Formula & Space group & Method & Calculated band gap E$_g$ [eV] \\
\hline
F$_4$LiNa$_3$ & Pm$\bar{3}$m, #221 & r²SCAN+D4 & 7.7 \\
Ge$_2$O$_{15}$SnW$_3$ & Cm, #8 & HSE06@PBE & 3.8 \\